Simulation summary

Task: estimate the r2SCAN+rVV10 result for Tl2BiAs [I-42d, No. 122].
Answer: density 8.24 g cm⁻³, formation energy with respect to competing phases 198 meV atom⁻¹, atomization energy per atom 2.42 eV/atom and total density of states (TDOS) at EF 0.12 per eV per atom

Task: estimate the r2SCAN meta-GGA result for Sr4Sn11TaO16 [P1, No. 1].
Answer: density 5.93 g cm⁻³ and atomization energy per atom 4.84 eV/atom

Task: estimate the r2SCAN meta-GGA result for scheelite-type CaZnF4.
Answer: density 3.97 g cm⁻³, formation energy with respect to competing phases 13 meV atom⁻¹ and atomization energy per atom 4.56 eV/atom

Q: What does r2SCAN+rVV10 give for Cu2Ga2TeS3 [C2]?
A: The density is 5.01 g cm⁻³, the formation energy with respect to competing phases is 40 meV atom⁻¹ and the atomization energy per atom is 3.83 eV/atom.

Q: What does r2SCAN+rVV10 give for RbHoTe2 [R-3m, No. 166]?
A: The density is 5.75 g cm⁻³ and the formation energy with respect to competing phases is -156 meV atom⁻¹.

Task: estimate the r2SCAN meta-GGA result for DyMn2Si2 [I4/mmm, No. 139].
Answer: density 6.94 g cm⁻³, formation energy with respect to competing phases -55 meV atom⁻¹ and total density of states (TDOS) at EF 0.38 per eV per atom

Q: What does r2SCAN meta-GGA give for C15 CuBe2?
A: The density is 5.11 g cm⁻³, the formation energy with respect to competing phases is -32 meV atom⁻¹, the atomization energy per atom is 3.98 eV/atom and the total density of states (TDOS) at EF is 0.14 per eV per atom.

Task: estimate the r2SCAN+rVV10 result for ScInTe3 [R3m, No. 160].
Answer: density 5.22 g cm⁻³ and atomization energy per atom 3.58 eV/atom

Task: estimate the r2SCAN meta-GGA result for niobium monoboride [Fm-3m, No. 225].
Answer: density 7.03 g cm⁻³, atomization energy per atom 6.97 eV/atom and total density of states (TDOS) at EF 0.19 per eV per atom
In experiments on NbB (Cmcm), the density is 7.5 g/cm³ (theoretical (X-ray) density).

Q: What does r2SCAN meta-GGA give for Cu2IrO5 [C2/c, No. 15]?
A: The density is 8.02 g cm⁻³, the formation energy with respect to competing phases is 70 meV atom⁻¹, the atomization energy per atom is 4.33 eV/atom and the total density of states (TDOS) at EF is 0.41 per eV per atom.

Task: estimate the r2SCAN meta-GGA result for Cu2MgGeSe4 [I-42m, No. 121].
Answer: density 4.96 g cm⁻³, formation energy with respect to competing phases 18 meV atom⁻¹ and atomization energy per atom 3.52 eV/atom

Q: What does r2SCAN meta-GGA give for Ga4SnSb2Te [I-42m, No. 121]?
A: The density is 5.43 g cm⁻³, the formation energy with respect to competing phases is 18 meV atom⁻¹ and the atomization energy per atom is 2.96 eV/atom.